{"compound": "chalcopyrite zinc tin arsenide", "method": "DFT-HSE06", "p-type Fermi surface complexity factor calculated with the HSE06 hybrid functional": 1.7, "smallest principal hole effective mass (HSE06) [m0]": 0.37, "HSE06-calculated hole mass m_h along the highest-mass direction [m0]": 0.37, "min[E_VB1(k) − E_VB2(k)] for the top two valence bands near the VBM (HSE06) [eV]": 0.01, "assured HSE06 complexity factor for holes": 1.7, "assured valence-band density of states effective mass at the HSE06 level [m0]": 0.53}
{"compound": "ZnAlPSe", "space_group": "Pmm2", "method": "DFT-HSE06", "p-type Fermi surface complexity factor calculated with the HSE06 hybrid functional": 2.8, "smallest principal hole effective mass (HSE06) [m0]": 0.21, "HSE06-calculated hole mass m_h along the highest-mass direction [m0]": 7.71, "min[E_VB1(k) − E_VB2(k)] for the top two valence bands near the VBM (HSE06) [eV]": 0.15, "assured HSE06 complexity factor for holes": 2.8, "assured valence-band density of states effective mass at the HSE06 level [m0]": 0.94}
{"compound": "thortveitite (scandium disilicate)", "method": "DFT-HSE06", "p-type Fermi surface complexity factor calculated with the HSE06 hybrid functional": 2.0, "smallest principal hole effective mass (HSE06) [m0]": 1.82, "HSE06-calculated hole mass m_h along the highest-mass direction [m0]": 6.61, "min[E_VB1(k) − E_VB2(k)] for the top two valence bands near the VBM (HSE06) [eV]": 0.04, "assured HSE06 complexity factor for holes": 1.1, "assured valence-band density of states effective mass at the HSE06 level [m0]": 3.42}
{"compound": "beta-gallium oxide", "method": "DFT-HSE06", "p-type Fermi surface complexity factor calculated with the HSE06 hybrid functional": 3.7, "smallest principal hole effective mass (HSE06) [m0]": 2.13, "HSE06-calculated hole mass m_h along the highest-mass direction [m0]": 5.44, "min[E_VB1(k) − E_VB2(k)] for the top two valence bands near the VBM (HSE06) [eV]": 0.18, "assured HSE06 complexity factor for holes": 2.1, "assured valence-band density of states effective mass at the HSE06 level [m0]": 4.69}
{"compound": "Li4VO4F", "space_group": "Cc", "method": "DFT-HSE06", "p-type Fermi surface complexity factor calculated with the HSE06 hybrid functional": 1.0, "smallest principal hole effective mass (HSE06) [m0]": 5.36, "HSE06-calculated hole mass m_h along the highest-mass direction [m0]": 15.1, "min[E_VB1(k) − E_VB2(k)] for the top two valence bands near the VBM (HSE06) [eV]": 0.00, "assured HSE06 complexity factor for holes": 0.8, "assured valence-band density of states effective mass at the HSE06 level [m0]": 5.35}
{"compound": "Al3AgAs2Se2", "space_group": "#115", "method": "DFT-HSE06", "p-type Fermi surface complexity factor calculated with the HSE06 hybrid functional": 0.9, "smallest principal hole effective mass (HSE06) [m0]": 0.81, "HSE06-calculated hole mass m_h along the highest-mass direction [m0]": 1.30, "min[E_VB1(k) − E_VB2(k)] for the top two valence bands near the VBM (HSE06) [eV]": 0.07, "assured HSE06 complexity factor for holes": 0.9, "assured valence-band density of states effective mass at the HSE06 level [m0]": 0.84}
{"compound": "TaAuSr2O6", "space_group": "#11", "method": "DFT-HSE06", "p-type Fermi surface complexity factor calculated with the HSE06 hybrid functional": 2.1, "smallest principal hole effective mass (HSE06) [m0]": 4.65, "HSE06-calculated hole mass m_h along the highest-mass direction [m0]": 9.16, "min[E_VB1(k) − E_VB2(k)] for the top two valence bands near the VBM (HSE06) [eV]": 0.01, "assured HSE06 complexity factor for holes": 0.3, "assured valence-band density of states effective mass at the HSE06 level [m0]": 2.24}
{"compound": "In2Ag2Se3S", "space_group": "#5", "method": "DFT-HSE06", "p-type Fermi surface complexity factor calculated with the HSE06 hybrid functional": 1.0, "smallest principal hole effective mass (HSE06) [m0]": 0.32, "HSE06-calculated hole mass m_h along the highest-mass direction [m0]": 1.14, "min[E_VB1(k) − E_VB2(k)] for the top two valence bands near the VBM (HSE06) [eV]": 0.08, "assured HSE06 complexity factor for holes": 1.0, "assured valence-band density of states effective mass at the HSE06 level [m0]": 0.59}
{"compound": "rubidium metatitanate", "space_group": "#64", "method": "DFT-HSE06", "p-type Fermi surface complexity factor calculated with the HSE06 hybrid functional": 0.5, "smallest principal hole effective mass (HSE06) [m0]": 24.04, "min[E_VB1(k) − E_VB2(k)] for the top two valence bands near the VBM (HSE06) [eV]": 0.00, "assured HSE06 complexity factor for holes": 0.5, "assured valence-band density of states effective mass at the HSE06 level [m0]": 15.95}
{"compound": "ZnBa2As2", "space_group": "#72", "method": "DFT-HSE06", "p-type Fermi surface complexity factor calculated with the HSE06 hybrid functional": 3.4, "smallest principal hole effective mass (HSE06) [m0]": 0.39, "HSE06-calculated hole mass m_h along the highest-mass direction [m0]": 2.21, "min[E_VB1(k) − E_VB2(k)] for the top two valence bands near the VBM (HSE06) [eV]": 0.04, "assured HSE06 complexity factor for holes": 2.8, "assured valence-band density of states effective mass at the HSE06 level [m0]": 1.38}
{"compound": "GeP2Se6", "space_group": "#146", "method": "DFT-HSE06", "p-type Fermi surface complexity factor calculated with the HSE06 hybrid functional": 4.1, "smallest principal hole effective mass (HSE06) [m0]": 0.96, "HSE06-calculated hole mass m_h along the highest-mass direction [m0]": 10.22, "min[E_VB1(k) − E_VB2(k)] for the top two valence bands near the VBM (HSE06) [eV]": 0.07, "assured HSE06 complexity factor for holes": 2.8, "assured valence-band density of states effective mass at the HSE06 level [m0]": 2.03}